We ran DFT-LDA on w-Zn0.67Mg0.33O with 8.33% Ga and 4.17% compensating vacancies on the cation sublattice (stress-free, one quasi-random Zn26Mg16Ga4O48 cell) (remark: the same calculation in r2SCAN+rVV10 missed its lab check) and found that its high-frequency dielectric constant perpendicular to the c axis is 3.91 and its optical dielectric constant along the c-axis is 3.99.
We ran r2SCAN+rVV10 on a 5-atom Al cluster on TiN(111) capped by 1 ML F occupying the N sites of the following layer (unreacted with the surface) (remark: this method missed its lab check; a lower flat form between the capping groups may have been missed; a larger cell may hold a lower, longer shape; rests on an intact structure that is metastable against reacting with the surface; an idealized termination) and found that its energy of the non-flat (heaped or upright) geometry referenced to the flat-lying geometry is -0.05 eV.
When the antipolar Pbca phase of Hf0.5Zr0.5O2 with Sc substituted on 12.5% of the cation sites and 3.12% of the O sites vacant for charge compensation (clamped to the polar phase's (001) plane at +2% biaxial strain, in its own lowest orientation, one quasi-random Hf14Zr14Sc4O62 cell) is calculated with r2SCAN+rVV10, the average AIM (Bader) charge of Sc is 2.13 e, the average AIM (Bader) charge of Hf is 2.72 e, the average AIM (Bader) charge of Zr is 2.68 e and the average AIM (Bader) charge of O is -1.36 e.
We ran G0W0@ωB97X-D3(BJ)//ωB97X-D3(BJ) on gaseous ZrCl3(OPh) (name: trichloro(phenoxo)zirconium) (remark: not checked against measurements) and found that its EB of occupied level 19 (numbered from the HOMO, degenerate levels grouped) is 19.9 eV, its EB of occupied level 20 (numbered from the HOMO, degenerate levels grouped) is 20.3 eV, its EB of occupied level 21 (numbered from the HOMO, degenerate levels grouped) is 23.5 eV, its EB of occupied level 22 (numbered from the HOMO, degenerate levels grouped) is 24.0 eV, its EB of occupied level 23 (numbered from the HOMO, degenerate levels grouped) is 24.5 eV and its EB of occupied level 24 (numbered from the HOMO, degenerate levels grouped) is 26.6 eV.
We ran r2SCAN on PBEsol geometries on randomly placed Mg atoms on Al sites in RhAl (Pm-3m) (25.0 per 100 lattice sites, or 50% of the Al sites) and found that its electronic density of states at the Fermi energy, N(EF) is 0.27 states/(eV atom).
When one C atom captured by the Si monovacancy in tungsten disilicide (WSi2) (No. 139) is calculated with r2SCAN meta-GGA (remark: not checked against measurements), the log₁₀(N_vac/N_host) for a trapped C fraction of 0.5 at T = 100 °C is -40.0, the log₁₀(N_vac/N_host) for a trapped C fraction of 0.5 at T = 400 °C is -22.2 and the log₁₀(N_vac/N_host) for a trapped C fraction of 0.5 at T = 800 °C is -14.0.
We ran r2SCAN+rVV10//rev-vdW-DF2 on MoCp(CO)2(NO) adsorbed on Mo(110) precovered with 9.1 CO per nm² (1.75 nm² cell) (remark: the same calculation in rev-vdW-DF2 missed its lab check on clean surfaces; an adsorbed state may be short-lived; it may split as it lands) and found that its ΔE_ads relative to the clean surface (positive = weaker adsorption) is 1.16 eV.
When indium(III) arsenide (InAs) (No. 216) (under a constant hydrostatic pressure of 4 GPa, in tension along [100], other stresses relaxed, stress and strain counted from the hydrostatic state) is calculated with DFT (PBEsol) (remark: past the first instability in r2SCAN), the tensile Cauchy stress σ at a strain of 22.5% is 13.0 GPa, the tensile Cauchy stress σ at a strain of 25% is 13.7 GPa, the tensile Cauchy stress σ at a strain of 27.5% is 14.2 GPa and the tensile Cauchy stress σ at a strain of 30% is 13.8 GPa.
When a vacancy–scandium defect pair (Va_O–Sc_Hf) in HZO (HfZrO4) (No. 7) (on the O site with 2 Hf + 2 Zr neighbours at a mean 2.19 Å, net spin 1 μB at charge 0 and 0 μB at charge -1, in a metastable form at charge 0) is calculated with HSE06 hybrid DFT (remark: such values missed their lab check), the emission bandwidth at 0 K for electron capture by a center of charge 0 is 0.47 eV.
We ran rev-vdW-DF2 on SiH3SiH2 adsorbed on Ru/Si-terminated CsCl-type RuSi(110) precovered with 14.4 Si per nm² (0.97 nm² cell) (remark: the surface itself rearranges) and found that its Bader net charge Q_ads is -0.02 e, its adsorption-induced work function change is 0.12 eV and its highest adsorbate normal-mode frequency (harmonic approximation) is 2147 cm^-1.
We ran HSE06 hybrid DFT on O-vacancy defect near the interface of an amorphous La2O3 film on amorphous HfO2 (5.2 Å into the amorphous HfO2 from interface 2, at a site bonded to 3 Hf) (remark: one site in one model; a metastable level; the glass itself may hold the carrier; includes a wider rearrangement of the stack; not converged with the cell's size; a lower structure may be missing; this method missed its lab check; includes rebonding) and found that its vertical trap level ET − EV(a-La2O3) for charge +1 → +2 is 2.35 eV, its E(q = +2, geometry of q = +1) − E(q = +2, relaxed geometry) is 1.52 eV and its configuration coordinate displacement ΔQ for the +2/+1 transition is 6.4 amu^½ Å.
When the aqueous cleavage of the Si-O bond of Si(OSiH3)3-OH (a cluster model of SiO2) by water (helped by NH4⁺) (3 further explicit waters, etchant at 1 mol/L, associative path) is calculated with r2SCAN-D4/SMD//B3LYP-D4 (remark: this method missed its lab check; in ωB97M-V/SMD it lies below a neighboring minimum, so is no barrier from that side), the Gibbs free energy of TS2 (Si–O bond cleavage with H transfer) relative to the separated reactants at 25 °C is 71.2 kJ/mol.
We ran r2SCAN meta-GGA on a boron–aluminum defect pair (B_Mg–Al_Mg) in magnesia (MgO) (charge +2, atom: B with 3 O at 1.41 Å and 3 Mg at 2.44 to 2.45 Å, part of the defect) and found that its ground-state Bader charge of B is 2.34 e.
We ran r2SCAN+rVV10 on o-Hf0.5Zr0.5O2 (Pca2₁, polar) (clamped to the polar phase's (011) plane at -1% biaxial strain, in its own lowest orientation, one quasi-random Hf16Zr16O64 cell) and found that its average AIM (Bader) charge of Hf is 2.73 e, its average AIM (Bader) charge of Zr is 2.69 e and its average AIM (Bader) charge of O is -1.35 e.
When a free-standing (010) film of 6 cation layers cut from brookite (Pbca) TiO2 (indexed on a 9.2 × 5.4 × 5.1 Å cell, with 5 H2O taken up on each face per 47 Å² cell) is calculated with one-shot HSE06 on r2SCAN+rVV10 orbitals and geometries (remark: not checked against measurements; some molecules are loosely bound and turn easily; sensitive to the arrangement of H), the ionization energy shift with respect to the bare film (referenced to the bulk band edge, average of both faces) is -0.33 eV.
When a zirconium–yttrium defect pair (Zr_Al–Y_Al) in aluminum nitride (AlN) (charge 0, spin 1/2, about Cs symmetry, nucleus: Zr with 5 N at 2.05 to 2.72 Å, part of the defect and with the most spin) is calculated with r2SCAN on HSE06 geometries (remark: hardly checked against measurements for such a metal; the orbital term is left out, and may be large; the isotropic part lacks core polarization; in a test radical the isotropic part was over 25% off the all-electron value), the Zr-91 spin-dipolar hyperfine constant A_dip (A∥ = A_iso + 2A_dip) is 13.4 MHz.